{"compound": "α-cristobalite SiO2(101) with 4.9 single silanols per nm²", "system": "band of the Si-O stretch of OH bonded to Si (mixed with the motion of the slab's own bonds; the higher in wavenumber of 2 such; one mode per cell) at the reacting site before the step O-HfCl3* + H2O → O-HfCl2(OH)* + HCl (earlier: HfCl4 binds at O-H and loses Cl as HCl), 1.6 nm² cell", "method": "r2SCAN+rVV10", "mean length of the bonds involved in the stretch [Å]": 1.612, "longitudinal Cartesian force constant between the bonded atoms [eV/Å²]": 29.6, "participation of the named motion in the band [%]": 76}